Calculated properties

Within DD-RSH-CAM, Bi on Si's site in alpha-Si3N4 in P31c (on the 6c site with 4 N neighbours at a mean 1.74 Å) (remark: spin-orbit coupling matters here, and is left out; this method missed its lab check) is found to have a transition level ε(1-/1+) measured from the VBM of 2.94 eV, a transition level ε(1-/1+) measured down from the CBM of 4.31 eV, a transition level ε(3-/1-) measured from the VBM of 6.08 eV and a transition level ε(3-/1-) measured down from the CBM of 1.17 eV.

An O atom (bonded to 3 In and 1 Ga; to 2 In and 1 Ga without the defect; 2.34 Å from the defect) at an O vacancy holding two H (charge +2; as one H on metal and a hydroxyl; the missing O was bonded to 1 In and 3 Zn; nearest metals Zn at 1.7 Å, Zn at 2.2 Å, Zn at 2.2 Å, In at 2.5 Å and Zn at 3.0 Å) in amorphous InGaZnO_x (In/Ga/Zn molar ratio 2/1/3) was studied in HSE06 on r2SCAN geometries (remark: such values missed their lab check; a learned potential made the glass), where its electric quadrupole coupling constant C_Q of the O-17 nucleus equals 2.84 MHz.